Simulation summary

Compound  Space group  Method  Remark  Magnetic moment [μB per atom]
ThNbSe2Br6  C2/m  r2SCAN+D4  -  0.00
LiMgZrF$_{6}$  P312  r2SCAN meta-GGA  -  0.00
K$_{2}$SeBr$_{6}$  P-3  optB86b-vdW  -  0.00
SrCo$_{2}$AlO$_{6}$  C2/m  r2SCAN meta-GGA  -  0.10
Na(NH$_{3}$)H  Cc  r2SCAN meta-GGA  -  0.00
CaFe2O4-type NaCr$_{2}$O$_{4}$  -  r2SCAN+U  -  0.71
LaGaAl$_{3}$  I4mm  r2SCAN meta-GGA  -  0.00
Ta2V3B4P3  P-6m2  r2SCAN meta-GGA  -  0.00
K$_{2}$Zr(PO$_{4}$)$_{2}$  P-3  r2SCAN+rVV10  -  0.00
K$_{2}$Pd$_{3}$F$_{12}$  P-1  r2SCAN meta-GGA  -  0.00
CeMg8Zn  Cm  r2SCAN meta-GGA  the magnetic order is undecided  0.00
LiLuOF2  Cmcm  r2SCAN meta-GGA  -  0.00
Ba$_{4}$(Se$_{2}$)(HF$_{2}$)$_{2}$F$_{4}$  P-1  r2SCAN+rVV10  -  0.00
YRe$_{4}$Al$_{8}$  I4/mmm  r2SCAN meta-GGA  -  0.00
InSeF  R3m  r2SCAN+rVV10  -  0.00
ScNiGa$_{5}$  P4/mmm  r2SCAN meta-GGA  -  0.00
BiHg$_{3}$O$_{4}$I  R3  optB86b-vdW  -  0.00
Cs$_{2}$TiSb$_{2}$S$_{6}$  P-3  r2SCAN+rVV10  -  0.00
CoNiGa2  P4/mmm  r2SCAN meta-GGA  -  0.00
MnNiIr  Imm2  DFT (PBE)  -  0.00
NaY(CO$_{3}$)$_{2}$  P-4m2  r2SCAN meta-GGA  -  0.00
CsIrTe$_{2}$  R-3m  DFT (PBE)  -  0.00
Li$_{2}$GeN$_{2}$  P-3m1  HSE06 hybrid DFT  -  0.00
TlBaO$_{2}$I  Cmcm  HSE06 hybrid DFT  -  0.00